Calculated properties

Calculations on Ga₃N₂Sb (space group Cm, #8) with HSE12 yield a density of states N(E) averaged over approximately EF ± 0.4 eV of 0.130 states/eV per atom. Calculations on PtSrSiGe₂ (space group Fmm2, #42) with HSEsol yield a density of states N(E) averaged over approximately EF ± 0.4 eV of 0.269 states/eV per atom and an E_mix (ref. SrPtGe₃ and SrPtSi₃, both I4mm) of 9.650 meV atom⁻¹. Calculations on Al₃Mn₂Hf₂ (space group P6/mmm, #191) with r2SCAN+SOC (remark: not the ground state) yield a density of states N(E) averaged over approximately EF ± 0.4 eV of 0.672 states/eV per atom, a maximum local spin moment of 3.726 μ_B and a largest absolute orbital contribution to an atom's magnetic moment of 0.042 μ_B. With r2SCAN, we obtain for Pd₈Pt₂NbTa (space group C2/m, #12) (+3% uniaxial deformation along [100]) a density of states N(E) averaged over approximately EF ± 0.4 eV of 0.587 states/eV per atom, a strain energy of 6.905 meV atom⁻¹ and a stress along the uniaxial loading direction (positive for tension) of 4.842 GPa. With LDA, we obtain for ZnCo₂Zr₂ (space group C2/m, #12) a density of states N(E) averaged over approximately EF ± 0.4 eV of 0.918 states/eV per atom. Calculations on Nb₂W₂S₄Te₃Se (space group Pm, #6) with OFR2 yield a density of states N(E) averaged over approximately EF ± 0.4 eV of 0.420 states/eV per atom. With LDA, we obtain for V₃S₂Se₃Te (space group Cm, #8) a density of states N(E) averaged over approximately EF ± 0.4 eV of 0.625 states/eV per atom, a spin polarization near EF of -14.39 % and a maximum local spin moment of 0.725 μ_B. With HSE06, we obtain for Co₄NbTaB₄ (space group Cmmm, #65) a density of states N(E) averaged over approximately EF ± 0.4 eV of 0.320 states/eV per atom, a shear modulus (VRH average) of 210.1 GPa, an E_Hill of 516.2 GPa, a largest normal-mode wavenumber at the simulation cell's Brillouin-zone center of 628.5 cm-1, an E_mix (ref. NbCo₂B₂ and TaCo₂B₂, both I4/mmm) of -0.790 meV atom⁻¹ and a Poisson's ratio νH in the Hill approximation of 0.228. Calculations on Ru₂CaSrSi₂ (space group P4mm, #99) with r2SCAN yield a density of states N(E) averaged over approximately EF ± 0.4 eV of 0.384 states/eV per atom and a largest normal-mode wavenumber at the simulation cell's Brillouin-zone center of 390.4 cm-1. Calculations on Al7P4As2Sb (space group R3m) (on the lattice of Ga7P4As2Sb) with PBEsol yield a density of states N(E) averaged over approximately EF ± 0.4 eV of 0.046 states/eV per atom. With GAM, we obtain for Mo₃W₂ (space group Fmmm, #69) a density of states N(E) averaged over approximately EF ± 0.4 eV of 0.525 states/eV per atom. Calculations on PdCoNb₄Ti₆ (space group I4/mmm, #139) ((110) biaxial strain, ε = +1%) with HSE06 yield a density of states N(E) averaged over approximately EF ± 0.4 eV of 0.997 states/eV per atom, a strain energy of -1.290 meV atom⁻¹ and an average in-plane stress (σxx + σyy)/2 (tensile > 0) of -0.950 GPa. With HSE06, we obtain for Hf₂NbTa₃C₆ (space group P3m1, #156) a density of states N(E) averaged over approximately EF ± 0.4 eV of 0.234 states/eV per atom. With LDA, we obtain for Nb₂Mg₂IBr₇ (space group Cm, #8) a density of states N(E) averaged over approximately EF ± 0.4 eV of 0.430 states/eV per atom. Calculations on Au₂VNb (space group P4/mmm, #123) with PBEsol+SOC yield a density of states N(E) averaged over approximately EF ± 0.4 eV of 1.087 states/eV per atom. With r2SCAN, we obtain for Ti3NbW2Al2 (space group I4mm) a density of states N(E) averaged over approximately EF ± 0.4 eV of 0.565 states/eV per atom, a largest normal-mode wavenumber at the simulation cell's Brillouin-zone center of 344.8 cm-1 and an E_mix (ref. Ti₂WAl and Nb₂WAl, both P4/mmm) of -16.94 meV atom⁻¹.